tetragonal CaWO4 / HSE06+BSE / binding energy of the lowest zero-momentum exciton: 1.420 eV / spectral position of the lowest-energy bright exciton: 4.598 eV / index of refraction at 589 nm (excitons included): 2.049; vs measured: refractive index = 1.918 (scheelite, at 589 nm)
orthorhombic MnCo4InGa2 (Pmmm) / SevenNet-l3i5 (machine-learned potential) (remark: doubtful: it relaxed to a cell whose proportions differ from the given one's by over 8%) / lowest zone-centre optic mode frequency (negative when imaginary): 59.93 cm⁻¹
monoclinic La6N4TeS (C2/m) / PBEsol / cell volume per atom: 21.1 Å3/atom
tetragonal EuFeGe3 (I4mm) / N12 / N(E) within ~0.2 eV of EF: 1.083 states/eV per atom / near-EF spin polarization: 47.58 % / maximum atom-resolved spin moment: 6.489 μ_B
orthorhombic V4NiPd (Cmmm), -1.5% equibiaxial strain in (001) / r²SCAN / lattice parameter along the a axis: 3.907 Å / lattice parameter b: 11.89 Å / c lattice constant: 3.317 Å / crystal density: 7.949 g/cm³ / mean distance to the closest neighbouring atom: 2.563 Å / minimum distance from V to its nearest neighbors: 2.563 Å
Al4TiSnO10 (Amm2) / HSE06 / computed minimum direct energy gap: 5.213 eV
Sc2AsTe (P63/mmc) / SCAN (remark: doubtful: it includes the strain energy of another functional's geometry) / ΔEf: -1.49 eV per atom
orthorhombic VMoPt4 (Pmmm) / PBEsol+DMFT / computed Eg: 0.00 eV